Calculated properties

| Crystal | Space group | System | Method | Remark | Result |
|---|---|---|---|---|---|
| BaTiPt | P4/nmm | Au substituting for Pt, 1 in 8 | HSE06 | doubtful: it includes the strain energy of another functional's geometry | energy of substitution 1.38 eV |
| (100)-oriented UAs₂ surface | P4/nmm, #129 | 5.9 Å film | LDA | - | vacuum work function 3.96 eV |
| LaY3In2 | Pmc21 | (110) surface, 4.7 Å film | PBEsol | - | specific surface energy 1.17 J/m2 |
| (001)-oriented Hf₄VC₅ surface | I4/mmm, #139 | 11.2 Å film | PBEsol | - | specific surface energy 1.88 J/m2 |
| (110)-oriented CoPt₃ surface | P4/mmm, #123 | 7.7 Å film | PBEsol | doubtful | net magnetization 0.67 Bohr magnetons per atom |
| Ti₂Au₂C | R3̄m, #166 | - | BEEF-vdW | doubtful: it includes the strain energy of another functional's geometry | ΔEf -0.55 eV atom⁻¹ |
| NaScBi2O6 | R3 | - | HSE06 | - | lattice parameter along the a axis 5.581 Å; lattice constant c 15.58 Å |
| (110)-oriented CdSn₄Te₅ surface | I4, #79 | 13.9 Å film | PBEsol | - | vacuum work function 4.28 eV |
| Ca2LaYGa4Si2Ge2 | C2/m | - | r2SCAN | - | ρ_calc 4.928 g cm⁻³; average nearest-neighbor distance 2.641 Å; lattice constant b 4.116 Å; lattice constant c 7.104 Å; cell angle beta (conventional cell) 111.2 deg; average distance between Ge and its 3 nearest neighbours 2.481 Å |
| Mg₂YPd₅ | I4/mmm, #139 | neutral point defect Nᵢ, 32-atom cell | PBEsol | - | mean density of states in a window of roughly ±0.4 eV centred on EF 0.307 states/eV per atom |
| (110)-oriented Ca₄Mg surface | I4/m, #87 | 6.8 Å film | PET-OMAD-S (machine-learned potential) | - | specific surface energy 0.43 J/m2 |
| Sn₂Ge₆Se₇Te | Pm, #6 | neutral point defect V_Ge (site 6 of 6), 32-atom cell, from the pure elements | r²SCAN+rVV10+SOC | doubtful: it includes the strain energy of another functional's geometry | defect formation energy 1.37 eV |
| RhNi₃ | Pm3̄m, #221 | - | MS-B86bl | doubtful: it includes the strain energy of another functional's geometry | ΔEf 0.04 eV atom⁻¹ |
| (110)-oriented MgCd₄O₅ surface | I4/mmm, #139 | 9.3 Å film | r²SCAN+D4 | - | conduction band minimum below the vacuum level 4.22 eV |
| IrRhZnIn | P-43m | - | MACE-MPA-0 (machine-learned potential) | - | ΔEf -0.26 eV atom⁻¹ |
| Ta₃W₄ | I4/mmm, #139 | neutral point defect V_Ta (8-fold site), 35-atom cell, Ta-rich | HSE06 | doubtful: it includes the strain energy of another functional's geometry | defect formation energy 5.75 eV |
| (101)-oriented Mg₅Sc₄ surface | I4/mmm, #139 | 8.4 Å film | r2SCAN | - | specific surface energy 1.26 J/m2 |
| Cu₂CdSiS₃Se | Cm, #8 | point defect As_S (site 1 of 2), 1 in 12 | r2SCAN | - | lattice parameter along the a axis 7.869 Å; lattice constant b 7.793 Å; lattice constant c 6.527 Å; average bond length at the dopant site (4 nearest neighbors) 2.380 Å; relative change in volume per atom 1.100 % |
| Y₂PtTe | - | (112̄0) slab, about 12 Å thick (on the ordered crystal's own axes) | PBEsol | doubtful: the average over energy may be far from the value at the Fermi level itself, and can even change the other way | mean density of states in a window of roughly ±0.2 eV centred on EF 0.403 states/eV per atom |
| PdCu₂Sn₂ | P6̄m2, #187 | - | r2SCAN | - | lattice parameter along the a axis 4.437 Å; lattice constant c 5.280 Å |
| BaPtTe | P6₃/mmc, #194 | - | SevenNet-l3i5 (machine-learned potential) | - | elastic stiffness coefficient c44 16.58 GPa; Poisson's ratio (Hill) 0.340; longitudinal sound velocity vl (polycrystalline) 3.241 km s⁻¹; transverse acoustic velocity vT in polycrystalline form 1.598 km s⁻¹; Debye characteristic temperature from elastic data 171.7 K |
| Ru₂RhCo₂Al₅ | Pm, #6 | - | LDA | - | theoretical band gap 0.00 eV |
| Mo3Ni | Pm-3n | - | r2SCAN | - | bulk modulus B0 264 GPa |
| OsTe₂ | - | (010) slab, about 13 Å thick, with S for the outermost Te | r2SCAN | - | theoretical band gap 0.28 eV |